Simulation summary

ordered Al₀.₅In₁.₅Se₅ in P1, #1 | r2SCAN+D3(BJ) | volume: 27 Å³ per atom
Mg2InAl3O8 in C2/m, neutral Al vacancy (6-fold site), 28-atom cell, from the pure elements | DFT-PBEsol | defect formation energy: 12.0 eV
Cs₂Sr₂AsBi in P4mm, #99, tellurium dopant on a bismuth site, substituted fraction x = 1/4 | MACE-MPA-0+D3(BJ) (machine-learned potential) | substitution energy: -0.9 eV
Ni3PtPd8Tl4 in I4/mmm | DFT-r2SCAN | net moment: 0.2 μB per atom